{"formula": "the reaction HCOOH* → HCO* + OH* on Mo(110) precovered with 4.5 N(CH3)2 per nm²", "case": "1.12 nm² cell", "xc": "harmonic transition-state theory on r²SCAN+rVV10//rev-vdW-DF2", "remark": "the same calculation in rev-vdW-DF2 missed its lab check on clean surfaces' barriers; the layer rearranges into a higher form than its reference, and a lower one may exist", "log₁₀ of the forward rate constant kf (s⁻¹) at 200 °C": 8.2, "log₁₀ of the forward rate constant kf (s⁻¹) at 300 °C": 9.0, "log₁₀ of the forward rate constant kf (s⁻¹) at 400 °C": 9.5, "lg(k_rev/s⁻¹) at 300 °C, site-normalised, unit coverages": -5.9}
{"formula": "EtCp adsorbed on Si-terminated NiSi2(111) precovered with 13.0 Si per nm²", "case": "lateral cell area: 1.15 nm²", "xc": "RPBE//rev-vdW-DF2", "remark": "the same calculation in rev-vdW-DF2 missed its lab check on clean surfaces", "formation energy relative to CH4(g) and H2(g) [eV]": 8.35, "shift in adsorption energy vs. the clean surface (positive if weaker) [eV]": 0.32}
{"formula": "gaseous ZrCl2(hmds)", "case": "name: (bis(trimethylsilyl)amido)dichlorozirconium", "xc": "ωB97M-V//ωB97X-D3(BJ)", "remark": "not checked against measurements", "adiabatic electron affinity (EA_a) [eV]": 1.09}
{"formula": "sinoite (disilicon dinitride oxide)", "case": "complex formed by boron on the silicon site and a nitrogen antisite on the oxygen site (B_Si–N_O), charge +1, spin 1/2, about C1 symmetry, nucleus: Si with 1 O at 1.60 Å and 3 N at 1.69 to 1.83 Å, 2.74 Å from the atom with the most spin", "xc": "HSE06", "remark": "the isotropic part lacks core polarization", "smallest-magnitude principal value of the ²⁹Si hyperfine tensor [MHz]": -27.8, "middle principal silicon-29 HFC value by magnitude [MHz]": -28.3, "largest-magnitude principal value of the ²⁹Si hyperfine tensor [MHz]": -38.4}
{"formula": "extra Ir atom in organosilicate glass (SiCOH) with one methyl group to each Si", "case": "q = -1, midgap Fermi level, mean over the most stable site in each supercell", "xc": "r²SCAN+rVV10 on r²SCAN geometries", "remark": "not checked against measurements; the glass is a bond-switching model", "solution energy with respect to elemental bulk Ir [eV]": 4.76, "formation energy with μ_Ir set to the energy of an isolated Ir atom [eV]": -2.82}
{"formula": "Y/W co-doped tetragonal HfO2 (P42/nmc) with 12.5% Y and 6.25% W on the cation sites", "case": "no applied stress, one SQS realization with cell contents Hf26Y4W2O64", "xc": "PBEsol", "remark": "the same calculation in r2SCAN+rVV10 missed its lab check; the tetragonal cell is distorted, and is tetragonal only on average", "energy relative to the polar orthorhombic Pca2_1 phase [meV per formula unit]": -1.4}
{"formula": "isolated Ag adatom on single-layer hexagonal BN", "xc": "r²SCAN+rVV10", "d_min(adatom–N) at the lowest-energy adsorption site [Å]": 2.73, "zad − z_top(clean) at the lowest-energy site [Å]": 2.72, "Bader charge at the lowest-energy site [e]": 0.00, "abs(μ_spin) on the adatom (Hirshfeld, lowest site) [μB]": 0.85}
{"formula": "alpha-quartz SiO2", "sg": "P3221", "case": "Hf on Si's site next to interstitial Na, net spin 1 μB at charge 0 and 0 μB at charge -1", "xc": "r2SCAN", "remark": "one charge is never the lowest (negative U)", "mass-weighted atomic displacement between the relaxed 0 and -1 charge states [amu^½ Å]": 16.10, "largest single-atom relaxation between charge states 0 and -1 [Å]": 1.52}
{"formula": "a-InGaZnO (In:Ga:Zn = 10:1:1)", "case": "O atom (bonded to 4 In; to 3 In and 1 Ga without the defect; 3.39 Å from the defect) at an O vacancy with one H 2.5 Å away (charge -1; as H on metal; the missing O was bonded to 3 In and 1 Ga; the metals nearest to the vacant site are Ga at 1.6 Å, In at 2.1 Å, In at 2.2 Å, In at 2.4 Å and In at 3.6 Å)", "xc": "r2SCAN", "remark": "such values missed their lab check; a learned potential made the glass; the structure isn't a minimum in HSE06; metals trap two of the electrons, and in HSE06 such forms are almost never as stable as charge +1", "C_Q(¹⁷O) [MHz]": -1.92, "EFG asymmetry parameter η": 0.40}
{"formula": "gallium antimonide", "case": "sodium on the gallium site (Na_Ga), q = -2, Na relaxed off-site to a vacancy–interstitial-like geometry, no electron–phonon scattering, defect density 1e20 cm⁻³", "xc": "r²SCAN + T-matrix and Boltzmann transport", "remark": "this method missed its lab check on dopants that give free carriers", "lattice thermal conductivity κL at 300 K in the mass-only approximation for defect scattering [W/m-K]": 32.7}
{"formula": "AcBbA BcCaB → AcBbA CaAbC slide of an α-In2Se3-type In2S3 bilayer, upper layer fourfold side down, lower fourfold side up", "case": "anion sites in capitals, lowest plane first, at a biaxial strain of +2%", "xc": "LDA", "remark": "the same calculation in r2SCAN+rVV10 missed its lab check; a layer's own planes slip at some shifts, so it may keep its form only by symmetry", "Frenkel–Kontorova width of a shear-type domain wall [nm]": 3.12}
{"formula": "GeSe2 glass", "case": "reaction Ge-Se + H2S → Ge-SH + H-Se of one molecule with one Ge-Se bond, one bond chosen as representative, 2.39 Å long, coordination 4 Se at the attacked Ge and 2 Ge at the leaving Se, angle at that Se 80°", "xc": "r²SCAN on r²SCAN+rVV10 geometries", "remark": "not checked against measurements; a learned potential made the glass", "initial-state energy (molecule next to the bond) referenced to the free gas and the bare glass [eV]": 0.71}
{"formula": "an extra He atom in amorphous Ru50Ta50", "case": "in one cell, at the most stable site, with nearby atoms Ta 1.98, Ta 2.13, Ta 2.56 Å away, without zero-point energy", "xc": "r2SCAN", "remark": "not checked against measurements; a learned potential made the glass", "dissolution energy at the most stable site per atom, from He gas [eV]": 2.40}
{"formula": "a-InGaZnO (In:Ga:Zn = 5:1:6)", "case": "O atom (of a hydroxyl; neighbours Zn at 1.99 Å (which has 4 O), Zn at 1.99 Å (4 O), In at 2.49 Å (4 O); H at 0.971 Å; 0.97 Å from the defect) at interstitial H (charge -1; as a hydroxyl; nearest metals Zn at 2.4 Å, Zn at 2.4 Å, In at 2.6 Å, In at 2.7 Å and Ga at 3.1 Å)", "xc": "HSE06 ΔSCF on r²SCAN geometries", "remark": "a learned potential made the glass; it may ionize in a larger cell; metals trap two of the electrons, and in HSE06 such forms are almost never as stable as charge +1; without the cell's charged background, about 0.2 eV higher per unit of positive charge", "O 1s core-level binding energy shift relative to the O average in the defect-free film [eV]": 1.52}
{"formula": "H2O adsorbed on the (211) face of rhodium already covered with 1.7 cyclopentadienyl ligands per square nanometer", "case": "lateral cell area: 1.78 nm²", "xc": "RPBE//rev-vdW-DF2", "remark": "the same calculation in rev-vdW-DF2 missed its lab check on clean surfaces; the search may have missed a lower arrangement of the layer", "adsorption energy (negative values indicate binding) [eV]": -0.15}
{"formula": "amorphous indium gallium oxide with an atomic In:Ga ratio of 1:2", "case": "Ga atom (bonded to 5 O; to 4 O without the defect; 2.13 Å from the defect) at an O vacancy holding one H (charge -1; as H on metal; the missing O was bonded to 3 Ga; nearest metals Ga at 1.9 Å, Ga at 2.1 Å, Ga at 2.4 Å, Ga at 2.7 Å and Ga at 3.4 Å)", "xc": "r2SCAN", "remark": "such values missed their lab check; a learned potential made the glass; it may ionize in a larger cell; metals trap two of the electrons, and in HSE06 such forms are almost never as stable as charge +1; the sign means little, as η is near 1", "⁷¹Ga quadrupolar coupling constant C_Q [MHz]": -15.7, "EFG asymmetry parameter η": 0.95}
{"formula": "As substituting for one Ni atom 3.4 Å beneath the (100) surface of ferromagnetic Ni", "xc": "rev-vdW-DF2", "As height above the topmost atoms of the clean surface [Å]": -3.44, "off-center displacement of As [Å]": 0.01, "closest arsenic–nickel contact distance [Å]": 2.48, "QTAIM charge of As [e]": -0.03, "ΔM_slab [μB]": -2.5, "maximum host-atom displacement Δr_max [Å]": 0.05}
{"formula": "hexagonal vanadium nitride", "sg": "P-6m2, no. 187", "case": "rhenium on the vanadium site (Re_V), chemical potentials bounded by the elemental phases or spontaneous vacancy formation, competing compounds not considered", "xc": "PBEsol on r²SCAN geometries", "remark": "not checked against measurements", "heat of solution of bulk rhenium at the V-rich limit [eV]": 2.06, "heat of solution of bulk rhenium at the N-rich limit [eV]": -0.69}
{"formula": "interstitial Ag in a-SiOₓ with stoichiometry parameter x = 1.5", "case": "charge +1 e, most stable site in each amorphous cell, cell-averaged", "xc": "r2SCAN", "remark": "this method missed its lab check; the glass is a bond-switching model", "shortest Ag–X distance (X = any atom) [Å]": 2.31}
{"formula": "decomposition of Al(CH3)2Cl* to Al(CH3)Cl* + CH3* on acac-covered Al/Ni-terminated NiAl(110) at 2.4 acac/nm²", "case": "1.64 nm² cell, acac: acetylacetonate", "xc": "harmonic transition-state theory on RPBE//rev-vdW-DF2", "remark": "the saddle has no imaginary mode on a rigid slab; may be too fast, as any rise to the separated fragments isn't counted; the reactant is unbound in this method, so this means little", "log₁₀ of the forward rate constant kf (s⁻¹) at 200 °C": 5.1, "log₁₀ of the forward rate constant kf (s⁻¹) at 300 °C": 6.4, "log₁₀ of the forward rate constant kf (s⁻¹) at 400 °C": 7.3}
{"formula": "Ir_Ti in γ-TiAl(110) (Al termination, site depth 4.2 Å)", "case": "Miller indices refer to the four-atom cell", "xc": "rev-vdW-DF2", "Ir height above the topmost atoms of the clean surface [Å]": -4.09, "off-center displacement of Ir [Å]": 0.12, "closest iridium–titanium contact distance [Å]": 2.70, "closest iridium–aluminum contact distance [Å]": 2.71, "QTAIM charge of Ir [e]": -2.87, "maximum host-atom displacement Δr_max [Å]": 0.12}
{"formula": "hexagonal cobalt", "sg": "P63/mmc, no. 194", "case": "diffusion of interstitial fluorine, FM order, highest TS for 3D diffusion, CN(F–Co) = 7", "xc": "RPBE", "minimum F-Co distance [Å]": 1.91, "shortest distance from F to any Co site of the undistorted host lattice [Å]": 1.46, "site-to-site distance d for the F jump [Å]": 1.53}
{"formula": "the aqueous cleavage of the Si-O bond of SiF3-OHf(OH)3 (a cluster model of a silicate of Hf) by water (helped by H3PO4)", "case": "3 further explicit waters, etchant at 1 mol/L, associative path", "xc": "LC-ωPBE-D3(BJ)/SMD//B3LYP-D4", "remark": "this method missed its lab check; includes the metal's uptake of water; the metal may hold too few waters; forms with a further bridge, which can be much lower, were left out", "complexation free energy at 25 °C (reactant complex minus separated reactants) [kJ mol⁻¹]": -49.1, "ΔG‡(TS1) relative to separated reactants (Si–O formation + 2 H transfers, 25 °C) [kJ mol⁻¹]": -36.7, "free energy of intermediate 1 (adduct) at 25 °C with respect to the separated reactants [kJ mol⁻¹]": -59.5, "free energy of intermediate 2 (an adduct) with respect to the isolated reactants at 25 °C [kJ mol⁻¹]": -38.7, "Gibbs energy ΔG of transition state 3 (silicon–oxygen bond formation) at 25 °C with respect to the reactants at infinite separation [kJ mol⁻¹]": -23.0, "free energy of adduct intermediate IM3 with respect to the isolated reactants at 25 °C [kJ mol⁻¹]": -46.4}
{"formula": "SiCl2I2(ads) on the mixed Ni–Si termination of NiSi(010) (unit cell edges b < a < c)", "xc": "detailed balance with unit sticking on rev-vdW-DF2", "remark": "this method missed its lab check on binding energies", "log10 k_des (s⁻¹) at 200 °C": 8.2, "log10 k_des (s⁻¹) at 300 °C": 9.6, "log10 k_des (s⁻¹) at 400 °C": 10.6}